| crystal | system | functional | remark | Arrhenius activation energy of the surface reaction starting from the adsorbed state at 250 °C [eV] | lg(A/s⁻¹) for the forward reaction of the adsorbed reactant, T = 250 °C | log10 of the first-order rate constant for reaction of the adsorbed species, in s⁻¹, at 250 °C | log10(k_rev/s⁻¹) at 250 °C | log10 of the reaction probability per surface collision at 250 °C |
|---|---|---|---|---|---|---|---|---|
| a-HfO2 with an OH site density of 6.7 sites/nm² | reaction O-H* + InMe3 → O-InMe2* + CH4 (InMe3 = trimethylindium) at a full inhibitor layer of aniline (bound by aniline + OH* → C6H6N* + H2O; 4.2 per nm²), 1.19 nm² cell, gas at 10 Pa | transition-state theory on r²SCAN+rVV10 | not checked against measurements; one patch of a glass that a learned potential made; with estimated vibrations | 1.29 | 9.2 | -3.2 | -6.6 | -14.2 |